Calculated properties

Zr5FePt2 [Pbam] by LDA -> mean density of states in a window of roughly ±0.4 eV centred on E_F 0.968 states/eV per atom
La2Ir4CuGa3 [P-4m2] by r2SCAN -> mean density of states in a window of roughly ±0.4 eV centred on E_F 0.427 states/eV per atom
TaZr5N6 [Pm] by r2SCAN+D3(BJ) -> mean density of states in a window of roughly ±0.4 eV centred on E_F 0.305 states/eV per atom
Ca4GaSb [P4/mmm], neutral Ga-on-Sb antisite, 24-atom cell by PBEsol -> mean density of states in a window of roughly ±0.4 eV centred on E_F 0.659 states/eV per atom